DFT results

1. La2Zn2In3 (P21/m, No. 11), Ga atom occupying a Zn lattice site (GaZn), 1/8 substitution: vdW-DF2 average DOS within approximately ±0.4 eV of the Fermi level 0.493 states/eV per atom
2. Hf2Ta4C5 (C2/m, No. 12): HISS average DOS within approximately ±0.4 eV of the Fermi level 0.217 states/eV per atom
3. Ti2V2GaS8 (Imm2, No. 44), Hf atom occupying a Ti lattice site (Hf_Ti), 1/4 substitution: PBEsol average DOS within approximately ±0.4 eV of the Fermi level 0.479 states/eV per atom, spin polarisation near the Fermi level -2.32 %, total magnetization of the cell 1.91 μB, maximum spin magnetic moment on a single atom 0.440 μB
4. MgScPt4Si2 (Amm2, No. 38), Cu atom occupying a Pt lattice site (CuPt) (site 2 of 2), 1/12 substitution: r2SCAN+SOC average DOS within approximately ±0.4 eV of the Fermi level 0.289 states/eV per atom
5. Y7Rh3 (P63mc, No. 186): r2SCAN+D3(BJ)-ATM average DOS within approximately ±0.4 eV of the Fermi level 1.010 states/eV per atom
6. anti-CdI2-type dititanium oxide, Au atom occupying a Ti lattice site (AuTi), 25% Au doping: HSE03 average DOS within approximately ±0.4 eV of the Fermi level 0.473 states/eV per atom
7. Ta2VMn2Co (Cmcm, No. 63): rSCAN average DOS within approximately ±0.4 eV of the Fermi level 1.207 states/eV per atom
8. PtAgCu2 (P4/mmm, No. 123), Li atom occupying an Ag lattice site (LiAg), 1/8 substitution: HSE06 average DOS within approximately ±0.4 eV of the Fermi level 0.254 states/eV per atom
9. U2Ir2In (P4/mbm, No. 127): r²SCAN average DOS within approximately ±0.4 eV of the Fermi level 1.287 states/eV per atom, spin polarisation near the Fermi level 45.89 %, maximum spin magnetic moment on a single atom 1.814 μB
10. Co6Ga5Al (Cmmm, No. 65), neutral missing Co atom (VCo) (next to 1 Al and 7 Ga), supercell size: 36 atoms: HSE06 average DOS within approximately ±0.4 eV of the Fermi level 0.223 states/eV per atom
11. ordered Sc2AsSe0.5S0.5 (P2/m, No. 10), Cl atom occupying a S lattice site (ClS), 1/4 substitution: HISS average DOS within approximately ±0.4 eV of the Fermi level 0.333 states/eV per atom
12. SiSn (I-4m2), Mg substituting for Sn (next to 4 Sn), 1 in 25: LDA average DOS within approximately ±0.4 eV of the Fermi level 0.144 states/eV per atom
13. PdNiGe (P4/nmm, No. 129), Mo atom occupying a Pd lattice site (MoPd), 12.5% Mo doping: HSE06 average DOS within approximately ±0.4 eV of the Fermi level 0.239 states/eV per atom
14. TiPtCuAl (F-43m, No. 216), neutral Al-on-Pt antisite defect (AlPt), supercell size: 32 atoms: r2SCAN+SOC average DOS within approximately ±0.4 eV of the Fermi level 0.401 states/eV per atom
15. AuSb3Se3 (P21/m, No. 11), Si atom occupying a Sb lattice site (SiSb) (next to 2 Au and 3 Se), 1/12 substitution: HSE06 average DOS within approximately ±0.4 eV of the Fermi level 0.257 states/eV per atom
16. Ge2Si3C3 (Pm, No. 6), N atom occupying a C lattice site (NC) (site 1 of 3), 1/12 substitution: r2SCAN+SOC average DOS within approximately ±0.4 eV of the Fermi level 0.162 states/eV per atom
17. Nb2Mo8CuPtAl4 (Cm, No. 8): vdW-DF3-opt1 average DOS within approximately ±0.4 eV of the Fermi level 0.605 states/eV per atom
18. AgCuIn4 (Cccm, No. 66): r²SCAN average DOS within approximately ±0.4 eV of the Fermi level 0.339 states/eV per atom
19. cubic BaFeO3 (Pm-3m), Cl substituting for O, 1 in 24: PBEsol average DOS within approximately ±0.4 eV of the Fermi level 0.269 states/eV per atom, spin polarisation near the Fermi level -32.05 %, total magnetization of the cell 29.25 μB, maximum spin magnetic moment on a single atom 3.017 μB
20. Ti6Rh7Al16 (Fm-3m, No. 225), Hf atom occupying a Ti lattice site (HfTi), 1/6 substitution: LDA average DOS within approximately ±0.4 eV of the Fermi level 0.568 states/eV per atom
21. Cu3Au-type Pt3Sn, Ge atom occupying a Sn lattice site (GeSn), 1/8 substitution: BLYP average DOS within approximately ±0.4 eV of the Fermi level 0.344 states/eV per atom
22. RuCoGaGe (F-43m, No. 216), Si atom occupying a Ga lattice site (SiGa), 1/8 substitution: r2SCAN+rVV10 average DOS within approximately ±0.4 eV of the Fermi level 0.528 states/eV per atom
23. WV2O6 (P42/mnm), Mo substituting for W, 1 in 4: r²SCAN average DOS within approximately ±0.4 eV of the Fermi level 0.332 states/eV per atom, spin polarisation near the Fermi level 98.82 %, total magnetization of the cell 16 μB, maximum spin magnetic moment on a single atom 1.541 μB
24. La2ScZn3Ga4 (C222, No. 21), Au atom occupying a Zn lattice site (AuZn) (4-fold site), 1/9 substitution: r2SCAN+SOC average DOS within approximately ±0.4 eV of the Fermi level 0.396 states/eV per atom
25. Ti4MoCu3 (P4/mmm), Nb substituting for Mo, 1 in 4: r²SCAN average DOS within approximately ±0.4 eV of the Fermi level 0.889 states/eV per atom, spin polarisation near the Fermi level 5.08 %, total magnetization of the cell 9.366 μB, maximum spin magnetic moment on a single atom 0.776 μB
26. ZrCoPt2 (I4/mmm, No. 139), neutral missing Zr atom (VZr), supercell size: 36 atoms: r2SCAN+rVV10 average DOS within approximately ±0.4 eV of the Fermi level 0.505 states/eV per atom, spin polarisation near the Fermi level -28.13 %, total magnetization of the cell 16.43 μB, maximum spin magnetic moment on a single atom 2.070 μB
27. titanium digermanide (P6222, No. 180): vdW-DF-cx average DOS within approximately ±0.4 eV of the Fermi level 0.460 states/eV per atom
28. CoNi6Ge4 (P3m1, No. 156), neutral missing Ge atom (VGe) (next to 10 Ni), supercell size: 33 atoms: HISS average DOS within approximately ±0.4 eV of the Fermi level 0.361 states/eV per atom
29. InGa2Sb3 (C2, No. 5), Al atom occupying an In lattice site (AlIn), 1/6 substitution: PBEsol average DOS within approximately ±0.4 eV of the Fermi level 0.381 states/eV per atom
30. MnPd14Ga (P4/mmm), neutral Mn-on-Pd antisite (site 3 of 5), 32-atom cell: HSE06 average DOS within approximately ±0.4 eV of the Fermi level 0.521 states/eV per atom, spin polarisation near the Fermi level -39.05 %, total magnetization of the cell 19.32 μB, maximum spin magnetic moment on a single atom 4.475 μB
31. Sc4RhPd2In (R-3m), neutral In-on-Pd antisite, 32-atom cell: HSE12s average DOS within approximately ±0.4 eV of the Fermi level 0.460 states/eV per atom
32. Ba2Pd4SnSb3 (C222, No. 21), Pt atom occupying a Pd lattice site (PtPd) (site 2 of 3), 1/12 substitution: LDA average DOS within approximately ±0.4 eV of the Fermi level 0.531 states/eV per atom